Crystal & Space group & Case & Theory & Remark & Result \\
\hline
Fe–Os pair (neutral atoms, isolated) & - & lowest-energy electronic solution found, vs. two non-interacting atoms & scalar-relativistic LDA & not checked against measurements & interaction energy (0.3 Å apart) 10767.0 eV; interaction energy (0.35 Å apart) 7121.6 eV; interaction energy (0.4 Å apart) 4810.4 eV; interaction energy (0.45 Å apart) 3353.2 eV; interaction energy (0.5 Å apart) 2403.3 eV; interaction energy (0.6 Å apart) 1292.4 eV \\
MoSi$_2$ (molybdenum disilicide) & I4/mmm, No. 139 & C11b, [100](001) shear, all other σ$_{ij}$ = 0 & DFT-PBEsol & the same calculation in r2SCAN missed its lab check & ideal shear strength (first peak of the true stress) 36.4 GPa \\
zinc-blende GaAs & F-43m & O on As's site next to a vacancy of Ga, charge -1, spin 1/2, about Cs symmetry, nucleus: Ga with 4 As at 2.44 to 2.47 Å, 2.44 Å from the atom with the most spin, mean of 2 alike & PBEsol on HSE06 geometries & the isotropic part lacks core polarization & isotropic ⁶⁹Ga hyperfine coupling a -12.6 MHz; axial ⁶⁹Ga hyperfine coupling b (A∥ = a + 2b) 1.63 MHz \\
CH$_3$NC(CH$_3$)NCH$_2$* on the Ni-terminated δ-Ni$_2$Si(100) surface (axes b < a < c) & - & - & rev-vdW-DF2 & this method missed its lab check on binding energies & harmonic free energy of adsorption at 10 Pa (200 °C) -1.29 eV; harmonic free energy of adsorption at 10 Pa (300 °C) -1.00 eV; harmonic free energy of adsorption at 10 Pa (400 °C) -0.71 eV \\